* isolated Ir(ads) on biaxially strained Al(111) (ε = −1.5%, compressive): transition-state theory on RPBE (remark: not checked against measurements; the prefactor is assumed, and may be tenfold off) Γ_ex per path for adatom exchange with a surface atom at 25 °C 10000 s⁻¹, Γ_ex per path for adatom exchange with a surface atom at 100 °C 740000 s⁻¹, Γ_ex per path for adatom exchange with a surface atom at 250 °C 1.1e+08 s⁻¹, Γ_ex per path for adatom exchange with a surface atom at 400 °C 1.8e+09 s⁻¹
* a single Co adatom on Cu(100) with Mn in a quarter of its top layer: transition-state theory on PBEsol (remark: not checked against measurements; a lower route may have been missed; the added element's arrangement is assumed; the prefactor is assumed, and may be tenfold off) Γ_ex per path for adatom exchange with a surface atom at 25 °C 0.0081 s⁻¹, Γ_ex per path for adatom exchange with a surface atom at 100 °C 7.4 s⁻¹
* single W adatom on the Mo(110) surface whose outermost layer is one-quarter Pt: transition-state theory on RPBE with r²SCAN+rVV10's prefactor (remark: not checked against measurements; the added element's arrangement is assumed; the prefactor is assumed, and may be tenfold off) Γ_ex per path for adatom exchange with a surface atom at 25 °C 0.00023 s⁻¹, Γ_ex per path for adatom exchange with a surface atom at 100 °C 0.37 s⁻¹, Γ_ex per path for adatom exchange with a surface atom at 250 °C 1700 s⁻¹, Γ_ex per path for adatom exchange with a surface atom at 400 °C 180000 s⁻¹
* single Fe atom adsorbed on Au(100): transition-state theory on RPBE with r²SCAN+rVV10's prefactor (remark: the same calculation in r2SCAN+rVV10 missed its lab check on barriers; the prefactor is assumed, and may be tenfold off) Γ_ex per path for adatom exchange with a surface atom at 25 °C 5.6e+10 s⁻¹, Γ_ex per path for adatom exchange with a surface atom at 100 °C 1.4e+11 s⁻¹
* single Al atom adsorbed on Ta(100): transition-state theory on r²SCAN+rVV10 (remark: this method missed its lab check on barriers; the prefactor is assumed, and may be tenfold off) Γ_ex per path for adatom exchange with a surface atom at 25 °C 2.7e-20 s⁻¹, Γ_ex per path for adatom exchange with a surface atom at 100 °C 9e-14 s⁻¹, Γ_ex per path for adatom exchange with a surface atom at 250 °C 2.4e-06 s⁻¹, Γ_ex per path for adatom exchange with a surface atom at 400 °C 0.032 s⁻¹
* single Cr atom adsorbed on W(100): transition-state theory on r²SCAN+rVV10 (remark: this method missed its lab check on barriers; functionals disagree on its spin; the slab's magnetism may be an artefact; the prefactor is assumed, and may be tenfold off) Γ_ex per path for adatom exchange with a surface atom at 25 °C 1e-16 s⁻¹, Γ_ex per path for adatom exchange with a surface atom at 100 °C 5.9e-11 s⁻¹, Γ_ex per path for adatom exchange with a surface atom at 250 °C 0.00022 s⁻¹, Γ_ex per path for adatom exchange with a surface atom at 400 °C 0.97 s⁻¹
* single W atom adsorbed on Ti(0001): transition-state theory on r²SCAN+rVV10 with PBEsol's prefactor (remark: this method missed its lab check on barriers; functionals disagree on its spin; the prefactor is assumed, and may be tenfold off) Γ_ex per path for adatom exchange with a surface atom at 25 °C 2e-07 s⁻¹, Γ_ex per path for adatom exchange with a surface atom at 100 °C 0.0012 s⁻¹, Γ_ex per path for adatom exchange with a surface atom at 250 °C 26 s⁻¹, Γ_ex per path for adatom exchange with a surface atom at 400 °C 6600 s⁻¹